Calculated properties

Compound & Space group & System & Functional & Remark & Result \\
\hline
Nb3N & Pnma & - & r2SCAN-L & - & mean density of states in a window of roughly ±0.4 eV centred on EF 0.518 states/eV per atom \\
La8GeSe4S3 & R-3m & neutral Ge interstitial, 32-atom cell, from the pure elements & r2SCAN+D3(BJ) & - & E_form 2.4 eV \\
TiTa2Ru6Al3 & P-3m1 & neutral v_Ta, 36 atoms per supercell, pure elements as reference & SG4 & doubtful: it includes the strain energy of another functional's geometry & E_form 5.6 eV \\
ordered Cd0.75Zn0.25Se0.25Te0.75 & Pmm2 & - & DD-RSH-CAM & - & calculated largest energy gap near the Fermi level 1.794 eV; calculated electronic gap between occupied and empty levels 1.794 eV \\
Sc2ZrIn(1 0 0) & I-4m2 & 8.7 Å thick film & LDA & - & mean density of states in a window of roughly ±0.2 eV centred on EF 1.441 states/eV per atom \\
BaScAuS3 & P21/m & (010) surface, 9.8 Å film & HISS & - & calculated min. direct gap 2.484 eV \\
WMoCrC3 & P3m1 & neutral v_Cr, calculated in a cell of 24 atoms & HSE06 & doubtful: the average over energy may be far from the value at the Fermi level itself, and can even change the other way & mean density of states in a window of roughly ±0.4 eV centred on EF 0.198 states/eV per atom \\
NbIrPb & F-43m & - & HSE06 & - & longitudinal sound velocity vl (polycrystalline) 4.497 km/s; transverse elastic wave velocity in the polycrystal 2.229 km/s; Debye temperature from elastic wave velocities 272.5 K \\